Relaxed structures from a DFT study of the aqueous equilibrium [Al(C6H4O2)2(H2O)2]⁻ + C6H4O2²⁻ ⇌ [Al(C6H4O2)3]³⁻ + 2 H2O; ligand, in any protonation state: catecholate

They can include metastable forms and fragments. Learned potentials proposed many of the starting structures.

A dissolved species (1 Al, 18 C, 12 H and 6 O atoms, charge -3, singlet), relaxed in B3LYP-D4 in a continuum of water:
37
pbc="F F F"
Al 0.01 0.002 -0.005
O -0.158 -0.257 1.892
C -0.115 0.895 2.566
C -0.223 1.016 3.955
C -0.165 2.284 4.566
C -0.001 3.431 3.787
C 0.106 3.325 2.386
C 0.051 2.072 1.765
O 0.143 1.865 0.449
H -0.352 0.112 4.559
H -0.249 2.364 5.654
H 0.042 4.416 4.26
H 0.234 4.219 1.768
O 0.363 0.399 -1.853
C 1.656 0.273 -2.159
C 2.206 0.495 -3.427
C 3.589 0.329 -3.642
C 4.42 -0.059 -2.59
C 3.881 -0.287 -1.308
C 2.51 -0.127 -1.08
O 1.902 -0.319 0.094
H 1.547 0.798 -4.247
H 4.006 0.506 -4.638
H 5.494 -0.187 -2.756
H 4.526 -0.592 -0.479
O -1.88 0.189 -0.302
C -2.471 -0.983 -0.551
C -3.838 -1.156 -0.797
C -4.359 -2.44 -1.05
C -3.514 -3.551 -1.055
C -2.135 -3.393 -0.808
C -1.604 -2.124 -0.555
O -0.316 -1.868 -0.309
H -4.494 -0.28 -0.79
H -5.429 -2.561 -1.241
H -3.916 -4.549 -1.252
H -1.466 -4.259 -0.808

A dissolved species (1 Al, 18 C, 14 H and 7 O atoms, charge -3, singlet), relaxed in B3LYP-D4 in a continuum of water:
40
pbc="F F F"
Al 0.848 0.139 0.333
O 0.97 -0.243 -1.528
C 0.438 -1.244 -2.226
C -0.566 -1.016 -3.187
C -1.103 -2.053 -3.961
C -0.643 -3.361 -3.782
C 0.349 -3.617 -2.826
C 0.889 -2.586 -2.048
O 1.868 -2.883 -1.151
H -0.913 0.013 -3.322
H -1.878 -1.835 -4.7
H -1.05 -4.182 -4.379
H 0.722 -4.633 -2.669
O 0.68 0.419 2.255
C -0.27 -0.354 2.782
C -0.635 -0.369 4.133
C -1.656 -1.227 4.588
C -2.314 -2.071 3.692
C -1.959 -2.067 2.328
C -0.948 -1.22 1.862
O -0.544 -1.148 0.591
H -0.116 0.296 4.83
H -1.93 -1.227 5.647
H -3.106 -2.738 4.043
H -2.469 -2.725 1.617
O -0.507 1.507 -0.01
C 0.039 2.706 -0.203
C -0.672 3.878 -0.49
C 0.008 5.097 -0.677
C 1.399 5.148 -0.575
C 2.129 3.977 -0.287
C 1.468 2.759 -0.102
O 2.07 1.597 0.171
H -1.763 3.831 -0.567
H -0.561 6.004 -0.902
H 1.929 6.093 -0.72
H 3.22 4.007 -0.206
O 2.277 -1.083 0.609
H 2.024 -2.132 -0.462
H 2.274 -1.457 1.499

A dissolved species (1 Al, 18 C, 12 H and 6 O atoms, charge -3, singlet), relaxed in B3LYP-D4 in a continuum of water:
37
pbc="F F F"
Al -0.009 0.001 0.003
O 1.147 1.227 -0.923
C 2.265 0.638 -1.356
C 3.29 1.282 -2.058
C 4.43 0.565 -2.47
C 4.546 -0.795 -2.179
C 3.523 -1.457 -1.47
C 2.385 -0.757 -1.054
O 1.362 -1.291 -0.381
H 3.193 2.35 -2.279
H 5.222 1.079 -3.022
H 5.43 -1.354 -2.5
H 3.607 -2.523 -1.236
O -0.988 -0.336 -1.616
C -1.903 -1.296 -1.464
C -2.758 -1.757 -2.472
C -3.691 -2.777 -2.202
C -3.769 -3.337 -0.926
C -2.914 -2.885 0.099
C -1.982 -1.872 -0.154
O -1.13 -1.373 0.746
H -2.69 -1.313 -3.47
H -4.356 -3.126 -2.998
H -4.493 -4.13 -0.715
H -2.967 -3.32 1.102
O 0.763 0.34 1.73
C 0.151 1.34 2.37
C 0.502 1.813 3.64
C -0.213 2.876 4.225
C -1.276 3.468 3.541
C -1.639 3.004 2.261
C -0.939 1.949 1.666
O -1.203 1.436 0.461
H 1.336 1.343 4.169
H 0.069 3.234 5.22
H -1.833 4.292 3.995
H -2.469 3.465 1.716

A dissolved species (1 Al, 18 C, 14 H and 7 O atoms, charge -3, singlet), relaxed in B3LYP-D4 in a continuum of water:
40
pbc="F F F"
Al 0.816 0.36 -0.016
O -0.485 3.061 1.817
C -1.665 2.677 1.258
C -2.861 3.066 1.87
C -4.104 2.716 1.323
C -4.147 1.965 0.146
C -2.953 1.573 -0.474
C -1.692 1.917 0.05
O -0.565 1.572 -0.568
H -2.805 3.652 2.792
H -5.026 3.031 1.819
H -5.107 1.681 -0.295
H -2.974 0.99 -1.4
O -0.258 -0.344 1.38
C 0.352 -1.315 2.067
C -0.216 -1.999 3.147
C 0.508 -3.011 3.809
C 1.798 -3.337 3.389
C 2.383 -2.656 2.303
C 1.678 -1.647 1.634
O 2.14 -0.948 0.599
H -1.228 -1.736 3.468
H 0.052 -3.539 4.652
H 2.362 -4.122 3.901
H 3.395 -2.907 1.969
O 0.13 -0.962 -1.281
C 0.707 -0.835 -2.474
C 0.41 -1.616 -3.599
C 1.081 -1.398 -4.818
C 2.051 -0.399 -4.916
C 2.363 0.395 -3.795
C 1.704 0.19 -2.578
O 1.93 0.893 -1.462
H -0.352 -2.397 -3.515
H 0.838 -2.017 -5.686
H 2.574 -0.228 -5.862
H 3.122 1.181 -3.862
O 1.559 1.699 1.115
H 2.166 2.27 0.627
H 0.321 2.524 1.466

A dissolved species with 12 outer waters (1 Al, 18 C, 36 H and 18 O atoms, charge -3, singlet), relaxed in B3LYP-D4 in a continuum of water:
73
pbc="F F F"
Al -0.36 0.118 -0.056
O -0.474 -0.012 1.865
C -0.491 1.202 2.451
C -0.668 1.419 3.819
C -0.63 2.73 4.329
C -0.426 3.812 3.469
C -0.269 3.603 2.087
C -0.31 2.303 1.57
O -0.178 1.987 0.277
H -0.832 0.565 4.481
H -0.763 2.896 5.401
H -0.392 4.83 3.867
H -0.121 4.445 1.406
O -0.108 0.375 -1.937
C 1.174 0.248 -2.308
C 1.641 0.393 -3.618
C 3.013 0.255 -3.893
C 3.913 -0.028 -2.863
C 3.452 -0.184 -1.543
C 2.089 -0.052 -1.263
O 1.543 -0.191 -0.037
H 0.93 0.612 -4.418
H 3.372 0.37 -4.919
H 4.98 -0.133 -3.077
H 4.147 -0.408 -0.731
O -2.243 0.311 -0.274
C -2.848 -0.844 -0.573
C -4.207 -0.983 -0.876
C -4.733 -2.253 -1.173
C -3.908 -3.38 -1.166
C -2.541 -3.253 -0.858
C -2.011 -1.996 -0.563
O -0.719 -1.768 -0.24
H -4.847 -0.097 -0.876
H -5.796 -2.353 -1.409
H -4.32 -4.366 -1.397
H -1.885 -4.127 -0.845
O 1.107 -1.638 3.337
H 1.867 -1.804 2.726
H 0.511 -1.049 2.803
O 0.946 -3.052 -1.932
H 1.541 -2.365 -2.271
H 0.327 -2.557 -1.328
O 2.85 1.556 1.624
H 2.154 2.115 2.002
H 2.357 0.922 1.048
O -2.695 -1.373 2.686
H -3.083 -1.73 1.873
H -1.884 -0.9 2.372
O 3.002 -1.989 1.39
H 2.48 -1.339 0.854
H 2.783 -2.86 0.989
O 1.237 3.565 -1.308
H 1.943 3.002 -1.658
H 0.743 2.974 -0.669
O 2.059 -4.392 0.248
H 1.27 -4.264 0.827
H 1.767 -3.988 -0.602
O -0.181 -3.623 1.699
H 0.21 -3.104 2.431
H -0.368 -2.935 1.012
O -0.9 2.715 -2.961
H -0.702 1.791 -2.637
H -0.194 3.231 -2.513
O -0.513 2.796 -5.668
H -0.662 2.778 -4.689
H -1.216 3.366 -6.012
O 2.207 0.294 5.012
H 1.607 1.043 4.872
H 1.827 -0.416 4.44
O -3.201 2.615 -1.302
H -2.464 2.808 -1.918
H -2.909 1.763 -0.884
